{"formula": "Hf2RbS4", "sg": "P21/m", "xc": "r2SCAN", "magnetic moment [Bohr magnetons per atom]": 0.0}